We ran r²SCAN on the V_{H}⁰ defect (12-fold site) in Ba₂CdH₆ [I4/mmm] (pure-element reservoirs, 45-atom supercell) and found that its ΔEf is 1.15 eV.

We ran r²SCAN+rVV10+SOC on the Y_{In}⁰ defect in C₂InSnY₄ [P6̄m2] (pure-element reservoirs, 32-atom supercell) (remark: doubtful: it includes the strain energy of another functional's geometry) and found that its ΔEf is 0.71 eV.

We ran PET-OMat-S (machine-learned potential) on the v_{S}⁰ defect (site 6 of 8) in S₈TaV₂W [P3m1] (pure-element reservoirs, 36-atom supercell) (remark: doubtful: it includes the strain energy of another functional's geometry) and found that its ΔEf is 1.41 eV.

We ran r²SCAN-L on the Hᵢ⁰ defect in InLa₂Pd₄Si₃ [P4̄m2] (pure-element reservoirs, 30-atom supercell) (remark: doubtful: it includes the strain energy of another functional's geometry) and found that its ΔEf is 0.21 eV.

We ran OFR2 on a neutral O vacancy in HfPt2O6 [P-31m] (27-atom cell, from the pure elements) (remark: doubtful: it includes the strain energy of another functional's geometry) and found that its ΔEf is 2.70 eV.

When the V_{As}⁰ defect (9-fold site) in As₄Co₆Hf [P6̄m2] (pure-element reservoirs, 33-atom supercell) is calculated with PBEsol, the ΔEf is 3.32 eV.

We ran PBEsol on a neutral Cu vacancy (site 1 of 3) in Ba2Cu4SnSb3 [P-4m2] (30-atom cell, from the pure elements) and found that its ΔEf is 0.29 eV.

We ran PBEsol on the Au_{Cu}⁰ defect in AuCu₂Zn [P4/mmm] (pure-element reservoirs, 32-atom supercell) and found that its ΔEf is 0.07 eV.

When the V_{In}⁰ defect (next to 3 As and 1 Sb) in As₃GaIn₃Sb [Pmm2] (pure-element reservoirs, 32-atom supercell) is calculated with SevenNet-0 (machine-learned potential), the ΔEf is 1.47 eV.

We ran HSE06 on the v_{Mo}⁰ defect in AlMoV₆ [Pm3̄] (pure-element reservoirs, 32-atom supercell) (remark: doubtful: it includes the strain energy of another functional's geometry) and found that its ΔEf is 3.09 eV.

We ran MS1 on a neutral Ni vacancy in NbNiSn [F-43m] (24-atom cell, from the pure elements) (remark: doubtful: it includes the strain energy of another functional's geometry) and found that its ΔEf is 1.13 eV.

When the V_{Zr}⁰ defect in AsPt₅Zr [P4/mmm] (pure-element reservoirs, 28-atom supercell) is calculated with PBEsol, the ΔEf is 3.95 eV.

We ran BEEF-vdW on the Pt_{Ti}⁰ defect in Pt₂S₂Se₄Ti [P3̄m1] (pure-element reservoirs, 36-atom supercell) (remark: doubtful: it relaxed to a cell whose proportions differ from the given one's by over 8%) and found that its ΔEf is 3.44 eV.

We ran HSE06 on the V_{In}⁰ defect (site 3 of 5) in GaIn₅P₂Sb₄ [Cm] (pure-element reservoirs, 24-atom supercell) (remark: doubtful: it includes the strain energy of another functional's geometry) and found that its ΔEf is 3.25 eV.

When the Cuᵢ⁰ defect in Al₂CuPt₂Ru [P4̄m2] (pure-element reservoirs, 24-atom supercell) is calculated with vdW-DF2 (remark: doubtful: it includes the strain energy of another functional's geometry), the ΔEf is 0.02 eV.

We ran r²SCAN+D3(BJ) on the Y_{Ga}⁰ defect (site 1 of 3) in Ga₃MgY₄ [P4/mmm] (pure-element reservoirs, 32-atom supercell) and found that its ΔEf is 2.56 eV.

We ran LDA on the V_{C}⁰ defect (site 3 of 3) in C₃Ge₇Si₂ [Cm] (pure-element reservoirs, 36-atom supercell) (remark: doubtful: it includes the strain energy of another functional's geometry) and found that its ΔEf is -0.61 eV.

When the Cd_{Zn}⁰ defect in CdMg₂Te₄Zn [Amm2] (pure-element reservoirs, 48-atom supercell) is calculated with AM05 (remark: doubtful: it includes the strain energy of another functional's geometry), the ΔEf is -0.16 eV.

When the Cu_{Sn}⁰ defect (site 1 of 2) in Ag₂Cu₃NiSn₂ [Pmm2] (pure-element reservoirs, 32-atom supercell) is calculated with LDA (remark: doubtful: it includes the strain energy of another functional's geometry), the ΔEf is 1.05 eV.

We ran HSE06 on the Ruᵢ⁰ defect in As₂CsRu₂ [I4/mmm] (pure-element reservoirs, 25-atom supercell) (remark: doubtful: it includes the strain energy of another functional's geometry) and found that its ΔEf is 2.73 eV.

When the V_{H}⁰ defect (1-fold site) in B₅H₃O₁₁Sr₂ [C2] (pure-element reservoirs, 42-atom supercell) is calculated with PBEsol (remark: doubtful: the cell isn't fully relaxed), the ΔEf is 3.29 eV.

When a neutral N vacancy (site 1 of 2) in Nb2CN [P-6m2] (48-atom cell, from the pure elements) is calculated with MS1 (remark: doubtful: it includes the strain energy of another functional's geometry), the ΔEf is 3.58 eV.

When the V_{Ca}⁰ defect in Ca₂Cu₃Ge₄Zn [P4̄m2] (pure-element reservoirs, 30-atom supercell) is calculated with r²SCAN, the ΔEf is 3.61 eV.

We ran BEEF-vdW on the V_{Fe}⁰ defect (next to 3 Fe, 8 Ni and 1 Si) in Fe₅Ni₆Si [C2/m] (pure-element reservoirs, 24-atom supercell) (remark: doubtful: it includes the strain energy of another functional's geometry) and found that its ΔEf is 1.24 eV.